DFT results

r²SCAN run on Ta4VCN4 in Cm, +3% uniaxial strain along [001], other dimensions held finished: average distance from each atom to its closest neighbor = 2.189 angstrom, minimum distance from C to its nearest neighbors = 2.191 angstrom, maximum distance from C to its first-shell neighbors = 2.245 angstrom
GGA-PBEsol run on Nb2TaRe in P2/m, on the lattice of Nb2VRe finished: average distance from each atom to its closest neighbor = 2.682 angstrom, average distance from the Ta site to its 8 nearest neighbors = 2.728 angstrom